{"compound": "Pd3CaO4(221) slab", "space_group": "Pm-3n", "method": "r2SCAN", "E_surf [J/m²]": 1.62}